First-principles data

compound, symmetry, system, theory, remark, result
Cd4SSe2Te, I-42m, -, r2SCAN, -, hole eff. mass (directional harmonic avg.) 0.262 mₑ
orthorhombic B6NP5, #25, +3% (001) biaxial strain, r2SCAN, -, volume 11 Å3/atom
tetragonal ordered Ca3Sn0.5Si0.5O, #123, -, PBEsol, -, wavenumber of the lowest-lying optical phonon at the Brillouin zone centre (negative if imaginary) 54.34 cm⁻¹
tetragonal AuGaS2, #122, -, PBEsol, -, reflectivity at 589 nm 34.12 %; refractive index n (λ = 193 nm) 1.986
MgTaRuIr, F-43m, -, PBEsol, without LO-TO splitting, highest Γ-point phonon frequency 336 cm⁻¹
MoCo2, I41/amd, on the lattice of TaCo2, SOGGA, -, total magnetic moment per atom 0.2 Bohr magnetons per atom
tetragonal La3Ni2S6, #139, +2.4% (001) biaxial strain, r2SCAN, -, volume 23 Å3/atom
trigonal Be3ZnS2Te2, #156, -, PBEsol, -, elastic Debye temperature θ_D 367.2 K
cubic Ba2AlBiO6, #225, -, HSE06, -, theoretical E_gap 1.4 eV
tetragonal Ti8AgAuIn6, #139, -, r2SCAN, -, "mass density 7.763 g/cm3; average nearest-neighbor distance 2.924 Å; a-axis lattice constant 4.194 Å; cell parameter along the c axis 33.48 Å; ⟨d_NN⟩ (In site, 12-fold coordination) 2.988 Å"
monoclinic Ca2Ti2SnO8, #12, "ε_[001] = -3%, uniaxial", PBEsol, doubtful, CBM effective mass 2.30 mₑ
monoclinic In2Al4N3As3, #8, -, PBEsol, -, theoretical E_gap 0.0 eV
orthorhombic LiCoCl3, #36, ferromagnetic, LDA, -, largest atomic spin magnetic moment 2.316 μ_B
trigonal Hf2Ni4ZnGa, #164, "ε_[1-100] = -0.8%, uniaxial", PBEsol, -, density of states N(E) averaged over approximately E_F ± 0.2 eV 0.634 states/eV per atom; strain energy E_s 0.497 meV/atom; axial stress under uniaxial loading (tensile positive) -1.350 GPa
tetragonal Ca2Ir3As4, #99, -, TM, -, volume 19 Å3/atom
rhombohedral CaBiO3, #148, -, HSE06, -, theoretical E_gap 1.6 eV
cubic AgBC4N4, #215, +1.6% (001) biaxial strain, LDA, -, theoretical E_gap 4.2 eV
Cu4CdHgBr8, Amm2, -, PET-OMat-S (machine-learned potential), -, volume 29 Å3/atom
cubic NiIn4, #229, -, PET-OMat-S (machine-learned potential), without LO-TO splitting, highest Γ-point phonon frequency 194 cm⁻¹
tetragonal Cs2VCl5Br, #107, -, PET-OMat-S (machine-learned potential), -, B_0 8 GPa
trigonal Ru3Ag2Co7, #156, -, SevenNet-0 (machine-learned potential), -, ΔE_f 0.2 eV per atom
orthorhombic Nb5Ni, #65, "ε_[001] = -2%, uniaxial", PBEsol, -, density of states N(E) averaged over approximately E_F ± 0.2 eV 0.990 states/eV per atom; strain energy E_s 4.106 meV/atom; axial stress under uniaxial loading (tensile positive) -3.676 GPa
monoclinic ZrTi2PdNi3P4, #6, -, PBEsol, -, density of states N(E) averaged over approximately E_F ± 0.4 eV 0.443 states/eV per atom
Ti2CrIr2NiIn2, P-4m2, -, PBEsol+DMFT, -, largest long-lived d-shell local moment in the paramagnetic state 2.060 μ_B; instantaneous d-shell moment (maximum over sites) 2.772 μ_B